Simulation summary

reaction Ir(cod)(Cp)* → Ir(cod)* + (Cp)* on Ir(211) precovered with 7.7 NH per nm², 1.82 nm² cell, cod: 1,5-cyclooctadiene | harmonic transition-state theory on RPBE//rev-vdW-DF2 (remark: a lower path may have been missed; DFT didn't follow the whole path; may be too fast, as any rise to the separated fragments isn't counted) | log10 of the reactive sticking probability at 300 °C, assuming no blocking by the layer: -35.7
HfO2 in the antipolar Pbca structure, dual-substituted on the cation sublattice with 6.25% Al and 3.12% Mo, stress-free, one quasi-random Hf29Al2MoO64 cell | r2SCAN meta-GGA (remark: not checked against measurements) | shortest axis of the pseudocubic unit cell: 4.977 Å | intermediate pseudo-cubic cell parameter: 5.046 Å | long-axis lattice parameter of the pseudocubic cell: 5.200 Å
C at an interstitial site near the interface between (1-100)-oriented 4H-SiC and its SiO2 overlayer, 0.6 Å into the amorphous SiO2 from interface 2, bonded to 1 C + 1 O at charge +2, bonded to 1 C + 2 Si at charge -2 | TASK (remark: one site in one model; the same calculation in HSE06 missed its lab check) | U_eff (q = +1): 1.26 eV | U_eff (q = 0): 1.17 eV
zincblende gallium antimonide, Ir substituting for Ga (Ir_Ga) | DD-RSH-CAM | nearest-neighbour Ir–Sb distance, charge state +1: 2.53 Å | off-centre displacement of the Ir atom at charge +1: 0.00 Å | nearest-neighbour Ir–Sb distance, charge state 0: 2.50 Å | off-centre displacement of the Ir atom at charge 0: 0.23 Å | nearest-neighbour Ir–Sb distance, charge state -1: 2.51 Å | off-centre displacement of the Ir atom at charge -1: 0.19 Å
Al(iPr-amd)(CH3)2 adsorbed on Al/Cu-terminated θ-CuAl2(101), iPr-amd: N,N'-diisopropylacetamidinate | rev-vdW-DF2 | closest Al(ads)–Cu(surf) contact: 2.53 Å | shortest Al(adsorbate)–Al(surface) bond length: 3.02 Å | closest C(ads)–Al(surf) contact: 2.51 Å | closest N(ads)–Al(surf) contact: 2.01 Å | largest Al-C bond length inside the adsorbate: 2.00 Å | longest C-C bond length in the adsorbate: 1.53 Å
ordered Ga0.25Al0.75P (#215), K substituting for Al (K_Al), an ordered alloy | HSE06 hybrid DFT | charge-state transition level (+1/0) referenced to the VBM: 0.50 eV | donor ionization energy (+1/0): 1.81 eV | acceptor ionization energy (0/−1): 1.06 eV | charge-state transition level (0/−1) under the CBM: 1.25 eV | charge-state transition level (−1/−2) referenced to the VBM: 1.47 eV | charge-state transition level (−1/−2) under the CBM: 0.84 eV
sapphire (alumina), Ge-Si pair (Ge_Al–Si_Al), charge +1, spin 1/2, about C1 symmetry, nucleus: Ge with 5 O at 1.87 to 2.14 Å, part of the defect and with the most spin | HSE06 hybrid DFT (remark: this charge is never the stable one; the isotropic part lacks core polarization) | a_iso(⁷³Ge): -1574 MHz | ⁷³Ge anisotropic hf coupling A_aniso (A∥ = A_iso + 2A_aniso): -2.94 MHz
clean (111) surface of copper, C atom (bonded to 3 H and O; one of 4 alike) of intact adsorbed Ge(OMe)4, coverage 1.14 per nm² | r2SCAN on r2SCAN+rVV10 geometries (remark: at best metastable, as a reacted form is lower; the hole is probably overscreened in this small cell; a charge-transfer final state, so the main line may lie higher) | q_Bader(C) with the core hole (hole charge included): -0.57 e | adsorbate Bader electron gain in the core-hole state (overstates charge transfer): 0.63
rutile germanium dioxide (#136), Mn substituting for Ge (Mn_Ge), charge -1, spin 2, about D2h symmetry, nucleus: Mn with 6 O at 1.92 to 2.04 Å, part of the defect and with the most spin | PBEsol on HSE06 geometries | net spin within the atom's Voronoi cell: 3.390 electrons
reaction Al(CH3)2Cl* + CuI* → Al(CH3)2ClI* + Cu* on Al/Cu-terminated η2-CuAl(001) (axes b < c < a) | rev-vdW-DF2 (remark: this method missed its lab check; no saddle was found on the path; further bonds break past the saddle) | barrier along the proposed path, relative to the separately adsorbed reactants: 0.98 eV
Si vacancy near the interface of pseudomorphic Ge on Si(001), 4.8 Å into the Si from interface 1, at a site bonded to 4 Si | HISS (remark: one site in one model; the same calculation in HSE06 missed its lab check) | thermodynamic transition level ε(-1/-2) relative to the Ge valence band maximum: 0.16 eV
cluster of 2 Mn atoms on Si(111) with each top Si atom bonded to one CH3, lowest form found, unreacted with the surface | r2SCAN+rVV10 (remark: this method missed its lab check; may include a change of the surface itself; an atom lies within the surface; rests on an intact structure that is metastable against reacting with the surface) | per-atom atomization energy of the supported cluster, to free atoms and the bare surface: 1.15 eV
3R-molybdenum disulfide, Be substituting for Mo (Be_Mo) | r2SCAN+rVV10 (remark: the spin is unsure) | no. of unpaired electrons for defect charge 0: 2 | m_loc(Be), q = 0, PAW-sphere projection: 0.01 Bohr magnetons
SiH3Cl adsorbed on Si-terminated NiSi2(111) precovered with 9.5 Cl per nm², 1.15 nm² cell | r2SCAN+rVV10//rev-vdW-DF2 (remark: the same calculation in rev-vdW-DF2 missed its lab check on clean surfaces; the surface itself rearranges) | adsorption energy, with more negative values meaning stronger binding: -0.25 eV | adsorption energy penalty vs. the clean surface (positive = weaker binding): 0.05 eV
bare CoSi2(111) slab whose topmost trilayer is Si–Co–Si, surface Co atom (bonded to 7 Si, and to I of the adsorbate; 0.5 Å below the adsorbate-free surface's top heavy atom) beside reacted HfI4 (split into HfI3 (on Co and Si) and I (on Co and Si)), coverage 0.91 per nm² | RPBE ΔSCF on r2SCAN+rVV10 geometries (remark: its lab check passed, but had no case like this; other products may be lower) | Co 2p3/2 BE shift from the substrate signal: -0.24 eV
regular Si atom (as a self-trapping site) near the interface of HfO2/SiO2 on Si0.75Ge0.25(001) strained to Si, 2.4 Å into the amorphous SiO2 from interface 1, the upper (001) face of Si0.75Ge0.25 against SiO2, at a site bonded to 4 O | HSE06 hybrid DFT (remark: one site in one model) | net spin magnetic moment in charge state 0: 0.00 Bohr magnetons
hydroxylated monoclinic HfO2 (001) facet with 7.6 μ-OH groups per nm², Hf atom (in C7H12HfNO; bonded to O, N and 5 C, and to 3 O of the surface) of the adsorbed product of the step O-Hf(C5H5)(NMe2)2* + H2O → O-Hf(C5H5)(NMe2)(OH)* + HNMe2 (earlier: HfCp(NMe2)3 binds at O-H and loses NMe2 as HNMe2), coverage 0.95 per nm² | HSE06 ΔSCF on r2SCAN+rVV10 geometries (remark: not checked against measurements; the product may have lower forms; less sure for a transition metal in a compound) | ΔEB(Hf 4f7/2) vs. gas-phase CpHf[N(CH3)2]3 (Hf bonded to 3 N and 5 C): 1.14 eV
gas-phase protolysis Mo((CH3)3CN)2(N(CH3)2)2 + N2H4 → Mo((CH3)3CN)2(N(CH3)2)(NH2NH) + HN(CH3)2 | ωB97M-V//ωB97X-D3(BJ) | Eckart tunneling coefficient of the highest-lying transition state at 100 °C: 3.1 | Eckart tunneling coefficient of the highest-lying transition state at 200 °C: 2 | Eckart tunneling coefficient of the highest-lying transition state at 300 °C: 1.6 | Eckart tunneling coefficient of the highest-lying transition state at 400 °C: 1.4
indium vacancy near the Al2O3/In0.5Ga0.5As(110) interface, 2.6 Å into the In0.5Ga0.5As from interface 2, the lower (110) face of In0.5Ga0.5As against Al2O3, at a site bonded to 4 As | HSE06 hybrid DFT (remark: one site in one model; one charge is only metastable; the defect moves or rebonds away from this site; includes a wider rearrangement of the stack; this method missed its lab check) | Et − Ev (+1/0), In0.5Ga0.5As: 0.89 eV | energy from the +1/0 defect transition level up to the In0.5Ga0.5As CBM: -0.37 eV | (+1/0) charge transition level above the a-Al2O3 VBM: 4.19 eV | trap depth below the conduction band of amorphous Al2O3, +1/0 transition: 1.25 eV
2H-CdS (P6₃mc) with I substituting for 2.78% of the S, 5.5×10²⁰ cm⁻³, periodic array of neutral dopants, at the undoped r2SCAN+rVV10 lattice, no spin-orbit coupling | LAK on r2SCAN geometries (remark: the same calculation in HSE06 missed its lab check) | Moss–Burstein shift from rigid-band filling of the pure host to the same electron concentration: 1.026 eV | optical mass for the same number of electrons added to the frozen bands of the undoped host: 0.382 m₀ | bare plasma frequency ωp of the pristine host under rigid-band n-type doping to the same carrier density: 1.41 eV
hexagonal lanthanum oxide, Hf-H pair (Hf_La–H_i), charge -1, spin 1/2, about Cs symmetry, nucleus: Hf with 5 O at 2.05 to 2.12 Å and 1 H at 2.10 Å, part of the defect, 4.13 Å from the atom with the most spin | HSE06 hybrid DFT (remark: hardly checked against measurements for such a metal; a lower, rearranged state exists; the cell is far too small for this state; the isotropic part lacks core polarization) | ¹⁷⁷Hf HFC principal value Aii (lowest in magnitude): 11.3 MHz | ¹⁷⁷Hf A-tensor eigenvalue of intermediate magnitude: 11.5 MHz | largest-magnitude principal value of the ¹⁷⁷Hf hyperfine tensor: 12.4 MHz
the reaction HCOOH* → HCO* + OH* on Mo(110) precovered with 1.7 C6H6 per nm², 1.75 nm² cell | optB88-vdW//rev-vdW-DF2 (remark: not checked against measurements) | ΔE_rxn (species adsorbed separately): -1.40 eV
amorphous gallium zinc oxide with an atomic Ga:Zn ratio of 2:1, O atom (of a hydroxyl; neighbours Ga at 1.84 Å (which has 4 O), Ga at 1.93 Å (5 O); H at 1.008 Å; 1.01 Å from the defect) at interstitial H (charge +1; as a hydroxyl; nearest metals Ga at 2.3 Å, Ga at 2.5 Å, Ga at 2.5 Å, Ga at 2.7 Å and Zn at 2.8 Å), 1 eV broadening, energy scale calibrated to ZnO's measured peak | LAK with a full core hole on r2SCAN geometries (remark: such values missed their lab check; a learned potential made the glass; includes a lasting rearrangement of the glass) | X-ray absorption onset E_onset at the O K edge (0.25 Mb criterion): 534.10 eV | center of gravity of the O K-edge absorption from 528 to 548 eV: 540.17 eV | position of the 1st of 2 absorption peaks at the O K edge: 536.2 eV | position of the 2nd of 2 oxygen K-edge absorption peaks: 538.7 eV
amorphous indium zinc oxide with an atomic In:Zn ratio of 5:1, O atom (neighbours In at 2.03 Å (which has 5 O), In at 2.08 Å (4 O), In at 2.16 Å (6 O); 3.38 Å from the defect) at an O vacancy holding one H (charge 0; as H on metal; the missing O was bonded to 3 In; nearest metals In at 2.1 Å, In at 2.1 Å, In at 2.2 Å, In at 3.1 Å and Zn at 3.5 Å) | HSE06 on r2SCAN geometries (remark: a learned potential made the glass; the structure isn't a minimum in HSE06; it may ionize in a larger cell; this form is never the stable one in HSE06) | s-orbital spin population in the atom's PAW sphere: 0.007 electrons | p contribution to the atom's net spin in its projector augmented-wave (PAW) sphere: 0.104 electrons
wurtzite GaN with As on 4.17% of the anion sites, stress-free, Ga48N46As2 cell, single domain | r2SCAN+rVV10 | piezoelectric tensor component e33 at fixed internal coordinates: -0.85 C m⁻² | e33 (internal-strain contribution): 1.64 C m⁻² | clamped-ion elastic stiffness constant c33: 446 GPa
purple plague (AuAl2) (#225), free-standing (111) nanofilm (thickness 0.35 nm), 3 atomic layers, both faces Al-terminated and cut 0.87 Å above the next Au layer, 300 K, current along [10-1], by projection on atomic spheres | r2SCAN meta-GGA | fraction of the ballistic conductance carried by layer 1 from the top (Al): 21.9 % | fraction of the ballistic conductance carried by layer 2 from the top (Au): 56.2 %
near-interface Si vacancy bearing 3 H atoms in the Si4O5N2/Si(001) stack, 1.0 Å into the Si from interface 1 | HSE06 hybrid DFT (remark: one site in one model; not checked against measurements) | Eb relative to 3 free H atoms (positive if bound), at fixed charge q = +1: 8.78 eV | Eb relative to 3 free H atoms (positive if bound), at fixed charge q = 0: 8.59 eV | binding energy w.r.t. 3 gas-phase H atoms (positive when bound), Fermi level at the valence band edge of Si: 8.78 eV | binding energy vs. 3 free H atoms (bound if > 0), Fermi energy at the centre of the Si gap: 8.61 eV | energy to remove 3 H atoms to the free-atom limit, Fermi level at the bottom of the Si conduction band: 8.70 eV
hydrogenated a-SiC containing 42 atom % H (Si40C44H60 supercell), reaction Si-C + HBr → Si-Br + H-C of one molecule with one Si-C bond, at one 1.92 Å bond picked as typical, with the attacked Si bonded to 4 C, and the leaving C to 2 H and 2 Si at angles of 103°, 109° and 120° to the bond | transition-state theory on r2SCAN+rVV10 (remark: not checked against measurements; the glass is a bond-switching model; other bonds change too; the highest of 2 saddles; a higher saddle may lie on the way; no tunnelling or back reaction) | decadic logarithm of the kinetic prefactor in s⁻¹ with the zero-point vibrational term at 25 °C: 13.9 | base-10 logarithm of the unimolecular rate constant in s⁻¹ for reaction of the pre-reactive complex at 400 °C: 11.1 | log10(r/s⁻¹) for the per-bond rate r at 400 °C and an equilibrium gas pressure of 1 bar: -21.1 | decadic logarithm of the kinetic prefactor in s⁻¹ with the zero-point vibrational term at 400 °C: 13.4 | base-10 logarithm of the unimolecular rate constant in s⁻¹ for reaction of the pre-reactive complex at 900 °C: 12.0 | log10(r/s⁻¹) for the per-bond rate r at 900 °C and an equilibrium gas pressure of 1 bar: -10.0
clean (111) surface of rhodium, Si atom (bonded to C and 3 Cl) of intact adsorbed SiMeCl3, coverage 1.01 per nm² | r2SCAN ΔSCF on r2SCAN+rVV10 geometries (remark: not checked against measurements; at best metastable, as a reacted form is lower) | core-level Si 2p3/2 binding-energy shift (relative to Si bonded to C and 3 Cl in gaseous SiMeCl3, after adding the adsorbate-free surface's work function): -1.13 eV | initial-state part of the Si 2p3/2 shift (relative to Si bonded to C and 3 Cl in gaseous SiMeCl3, after adding the adsorbate-free surface's work function): 1.18 eV | final-state (screening) part of the Si 2p3/2 shift (relative to Si bonded to C and 3 Cl in gaseous SiMeCl3, after adding the adsorbate-free surface's work function): -2.31 eV
solid Al3Dy(Me)12, molecular crystal, space group P21/c, 8 formula units per primitive cell | rev-vdW-DF2 (remark: this method missed its lab check on differences between like compounds; this functional's sublimation energies depend on the pseudopotentials) | static-lattice sublimation energy: 122.2 kJ/mol | latent heat of sublimation at 298 K, estimated by subtracting 2RT from the static energy: 117.2 kJ/mol | cohesive energy of the crystal relative to unrelaxed molecules: 128.7 kJ/mol | ΔE_intra (crystal conformation → relaxed gas-phase conformation): -6.5 kJ/mol
CN(ads) on Mo3Si(110) with Si termination and a precoverage of 17.7 Si/nm², 1.35 nm² cell | r2SCAN+rVV10//rev-vdW-DF2 (remark: the same calculation in rev-vdW-DF2 missed its lab check on clean surfaces; the surface itself rearranges; the search may have missed a lower arrangement of the layer) | formation energy (gas-phase references: CH4, NH3, H2): 3.18 eV | adsorption energy penalty vs. the clean surface (positive = weaker binding): 0.31 eV
amorphous multicomponent oxide with In, Ga and Zn cations in a mole ratio of 2:1:3, O atom (bonded to 1 In and 3 Zn; 3.67 Å from the defect) at interstitial H (charge -1; as H on metal; nearest metals In at 1.8 Å, Ga at 1.9 Å, Zn at 2.5 Å, Zn at 3.2 Å and In at 3.3 Å) | r2SCAN meta-GGA (remark: not checked against measurements; a learned potential made the glass; usually not the lowest form at this charge; includes a lasting rearrangement of the glass; without the cell's charged background, about 0.2 eV higher per unit of positive charge; with the core hole its sign may differ) | initial-state O 1s core-level binding energy shift relative to the O average in the defect-free film: 0.52 eV | initial-state O 1s core-level shift (CLS) from the same atom's binding energy in the pristine structure: -0.01 eV